Q: What does WC give for Zn6TiO8 [#225] (+1.5% axial strain in the [111] direction)?
A: The average volume per atom is 10.4 Å3/atom.

Q: What does SG4 give for BeCdSi2Bi4 [#82]?
A: The average volume per atom is 29.6 Å3/atom.

Q: What does HSE give for AgNi4Sn [#216]?
A: The average volume per atom is 13.1 Å3/atom.

Task: estimate the HSE06+D3(BJ) result for NbTe2Cl2 [C2/m].
Answer: average volume per atom 25.5 Å3/atom

Task: estimate the SOGGA11-X result for Hg3S2Se [R3m].
Answer: average volume per atom 27.8 Å3/atom

Q: What does BLYP give for PbSi3Ge4 [R3m]?
A: The average volume per atom is 26.3 Å3/atom.

Task: estimate the GGA-PBEsol result for SnSi3CGe3 [#38].
Answer: average volume per atom 18.4 Å3/atom

Q: What does GGA-PBEsol give for Si2CGe [#25]?
A: The average volume per atom is 15.4 Å3/atom.

Q: What does r²SCAN+D3(BJ)-ATM give for TaNb2Si2 [P4/mbm]?
A: The average volume per atom is 15.6 Å3/atom.

Q: What does PET-OMat-S (machine-learned potential) give for CoPtAl2 [#4]?
A: The average volume per atom is 13.6 Å3/atom.

Q: What does SevenNet-0 (machine-learned potential) give for Ir3Ru [#123]?
A: The average volume per atom is 14.4 Å3/atom.

Task: estimate the rigid-ion Morse (force field) result for MgZn2O3 [#164].
Answer: average volume per atom 9.2 Å3/atom

Task: estimate the PET-MAD-S 1.6+D3(BJ) (machine-learned potential) result for r-BS [R-3m].
Answer: average volume per atom 13.5 Å3/atom

Task: estimate the r²SCAN+D3(BJ) result for Ti3S2Se4 [P3m1] (+0.5% biaxial strain in the (0001) plane).
Answer: average volume per atom 21.1 Å3/atom

Task: estimate the r²SCAN+D4 result for Fr2Cs3HBr4 [#8].
Answer: average volume per atom 46.7 Å3/atom

Task: estimate the GGA-PBEsol result for Ti2CoAl3 [R-3m].
Answer: average volume per atom 14.4 Å3/atom